Calculated properties

## PbCdO2 (space group Pnma), external pressure of 8 GPa
vdW-DF results
computed E_gap: 1.22 eV